First-principles data

AcSr$_2$NaTe$_4$ (P2/m) was studied in r2SCAN+rVV10, where its distance to the convex hull equals 19 meV per atom, its atomisation energy per atom equals 4.19 eV/atom, its mass per unit volume equals 5.29 g/cm³ and its ΔH$_f$ (incl. SOC) equals -1.819 eV/atom.